First-principles data

The reaction N-H* + HfCl4 → N-HfCl3* + HCl at a full inhibitor layer of pinacolborane (bound by HBpin + H* → BC6H12O2* + H2; 1.7 per nm²), less one molecule per cell, on amorphous Si3N4 with 4.3 NH2 and 4.3 NH per nm² (1.16 nm² cell) was studied in optB88-vdW//r2SCAN+rVV10 (remark: not checked against measurements; its edge-sharing tetrahedra may be unusually reactive; one patch of a glass that a learned potential made; the slab has a lower form), where its E<sub>TS</sub> relative to the separated reactants equals -1.19 eV, its E<sub>TS</sub> − E<sub>IS</sub>, with the adsorbed state as initial state (IS) equals 0.84 eV, its transition-state energy difference between the inhibited and uninhibited surfaces (inhibited − uninhibited, each at its best site) equals 0.03 eV, its final-state energy with products adsorbed, relative to reactants at infinite separation equals -1.33 eV and its reaction energy from the separated reactants to the separated products equals -0.72 eV.

The reaction CCTBA → C12H9Co2O6* + H* (by C-H scission; CCTBA = dicobalt hexacarbonyl tert-butylacetylene) at a full inhibitor layer of aniline (bound by aniline → C6H6N* + ½ H2; 1.9 per nm²) on clean Ru(0001) (1.57 nm² cell) was studied in rev-vdW-DF2//r2SCAN+rVV10 (remark: not checked against measurements; other bonds change too; the inhibitors move aside, over an unknown barrier; the top may be a constrained point on the way into the layer), where its E<sub>TS</sub> relative to the separated reactants equals -0.51 eV and its transition-state energy difference between the inhibited and uninhibited surfaces (inhibited − uninhibited, each at its best site) equals 5.60 eV.

Within rev-vdW-DF2//r2SCAN+rVV10, the reaction Ru(tmm)(CO)3 → Ru(tmm)(CO)2* + CO* (Ru(tmm)(CO)3 = tricarbonyl(trimethylenemethane)ruthenium) at a full inhibitor layer of iodoethane (bound by EtI → C2H5* + I*; 1.7 per nm²), less one molecule per cell, on pristine TiN(100) (1.78 nm² cell) (remark: not checked against measurements; an unconfirmed saddle; its electronic state is in doubt) is found to have an E<sub>TS</sub> relative to the separated reactants of -0.17 eV, an E<sub>TS</sub> − E<sub>IS</sub>, with the adsorbed state as initial state (IS) of 0.71 eV and a transition-state energy difference between the inhibited and uninhibited surfaces (inhibited − uninhibited, each at its best site) of 0.13 eV.

The reaction CoCp(CO)2 → Co(C5H5)(CO)* + CO (CoCp(CO)2 = dicarbonyl(cyclopentadienyl)cobalt) at a full inhibitor layer of acetic acid (bound by AcOH + OH* → C2H3O2* + H2O; 3.4 per nm²) on amorphous SiO2 with 4.1 OH per nm² (1.45 nm² cell) was studied in ωB97M-V//r2SCAN+rVV10 (remark: not checked against measurements; from a constrained structure, not a true saddle; one patch of a glass that a learned potential made; the slab has a lower form), where its E<sub>TS</sub> relative to the separated reactants equals 1.22 eV, its E<sub>TS</sub> − E<sub>IS</sub>, with the adsorbed state as initial state (IS) equals 1.95 eV and its transition-state energy difference between the inhibited and uninhibited surfaces (inhibited − uninhibited, each at its best site) equals 0.29 eV.

The reaction HfCl4 → HfCl3* + Cl* at a full inhibitor layer of butylsilane (bound by SiH3(nBu) → SiC4H11* + ½ H2; 4.7 per nm²), less one molecule per cell, on bare W(110) (1.48 nm² cell) was studied in r2SCAN+rVV10 (remark: not checked against measurements; from a constrained structure, not a true saddle; the reference layer relaxed to a lower form; the top may be a constrained point on the way into the layer), where its E<sub>TS</sub> relative to the separated reactants equals -0.02 eV and its transition-state energy difference between the inhibited and uninhibited surfaces (inhibited − uninhibited, each at its best site) equals 3.00 eV.

Within optB88-vdW//r2SCAN+rVV10, the reaction O-H* + Hf(NMe2)4 → O-Hf(NMe2)3* + HNMe2 (Hf(NMe2)4 = tetrakis(dimethylamido)hafnium) at a full inhibitor layer of butyltrihydroxysilane (bound by Si(nBu)(OH)3 + OH* → SiC4H11O3* + H2O; 4.2 per nm²) on amorphous HfO2 with 6.7 OH per nm² (1.19 nm² cell) (remark: not checked against measurements; from a constrained structure, not a true saddle; one patch of a glass that a learned potential made; other bonds change too; the reference layer relaxed to a lower form) is found to have an E<sub>TS</sub> relative to the separated reactants of 5.19 eV, an E<sub>TS</sub> − E<sub>IS</sub>, with the adsorbed state as initial state (IS) of 6.19 eV and a transition-state energy difference between the inhibited and uninhibited surfaces (inhibited − uninhibited, each at its best site) of 7.21 eV.

Within r2SCAN+rVV10, the reaction [C5H4N]* + Ru(chd)(CO)3 → [C5H4N]Ru(chd)(CO)2* + CO (Ru(chd)(CO)3 = tricarbonyl(1,3-cyclohexadiene)ruthenium) at a full inhibitor layer of pyridine (bound by pyridine → C5H4N* + ½ H2; 4.7 per nm²), less one molecule per cell, on clean Cu(111) (1.48 nm² cell) (remark: not checked against measurements; from a constrained structure, not a true saddle) is found to have an E<sub>TS</sub> relative to the separated reactants of 2.71 eV and an E<sub>TS</sub> − E<sub>IS</sub>, with the adsorbed state as initial state (IS) of 3.38 eV.

The reaction Si-H* + MoOCl4 → Si-MoOCl3* + HCl on (NH<sub>2</sub> + H)/Si(100)-(2×1) (1 NH<sub>2</sub> and 1 H per dimer, all NH<sub>2</sub> on the same side of the row) (1.18 nm² cell) was studied in optB88-vdW//r2SCAN+rVV10 (remark: r2SCAN+rVV10 missed its lab check on barriers), where its E<sub>TS</sub> relative to the separated reactants equals -0.42 eV.

The reaction O-H* + Ru(EtCp)(dmpd) → O-Ru(EtCp)* + Hdmpd (Ru(EtCp)(dmpd) = (2,4-dimethylpentadienyl)(ethylcyclopentadienyl)ruthenium) on a-MoO<sub>3</sub> with 4.1 OH/nm² (Mo native oxide model) (1.46 nm² cell) was studied in optB88-vdW//r2SCAN+rVV10 (remark: r2SCAN+rVV10 missed its lab check on barriers; from a constrained structure, not a true saddle; one patch of a glass that a learned potential made), where its E<sub>TS</sub> relative to the separated reactants equals -0.87 eV.

Within ωB97M-V//r2SCAN+rVV10, the reaction O-H* + MoO2Cl2 → O-MoO2Cl* + HCl at a full inhibitor layer of (dimethylamino)dimethyl(3,3,3-trifluoropropyl)silane (bound by SiMe2(C2H4CF3)(NMe2) + H* → SiC5H10F3* + C2H7N; 1.8 per nm²) on a-Al<sub>2</sub>O<sub>3</sub> with a surface OH coverage of 7.2 per nm² (1.11 nm² cell) (remark: not checked against measurements; from a constrained structure, not a true saddle; one patch of a glass that a learned potential made; the slab has a lower form) is found to have an E<sub>TS</sub> relative to the separated reactants of 0.41 eV and an E<sub>TS</sub> − E<sub>IS</sub>, with the adsorbed state as initial state (IS) of 0.84 eV.